Calculated properties

| Formula | Space group | Case | Method | Calculated band gap [eV] | lab value |
|---|---|---|---|---|---|
| monoclinic VSeS | Pm | spin-restricted | HSE06+D3(BJ) | 0.00 | - |
| C40 TiSi₂ | - | (101̄0) plane strained biaxially by +2%, remaining dimensions unchanged | HISS | 0.00 | unstrained TiSi2 (ε): band gap 0 eV (metallic, no gap) |
| orthorhombic UVC₂ | Pnma | - | HSE06 | 0.00 | - |
| MgSn2Se3 | C2/m | Imm2 order | vdW-DF-cx | 0.22 | - |
| trigonal Li₂SnF₆ | P321 | - | RS-DDH | 11.07 | - |
| hexagonal Sc₄InC₂Pb | P6̄m2 | - | GGA-PBEsol | 0.00 | - |
| tetragonal Ti₃Mo₅ | P4/mmm | (110) biaxial strain, ε = -2.4% | HSE03 | 0.00 | - |
| TiCu3 | Pm-3m | - | HSE03 | 0.00 | - |
| cubic Cr₃Ge | Fm3̄m | - | TASK | 0.00 | Cr3Ge (A15, Pm-3n): band gap 0 eV (a metal, no gap) |
| tetragonal Ag₆GeSO₈ | I4₁/amd | (001) plane strained biaxially by +1%, remaining dimensions unchanged | HSE06 | 0.79 | - |
| scheelite-type LuVO4 | I41/a | +1.6% biaxial strain in the (001) plane, other dimensions held | DD-RSH-CAM | 5.52 | unstrained LuVO4 (I41/amd): band gap 3.8 eV (single crystal) |
| cubic Rb₂LiAsF₆ | Fm3̄m | under uniaxial strain of -3.6% in the [001] direction, other dimensions fixed | GGA-PBEsol | 4.45 | - |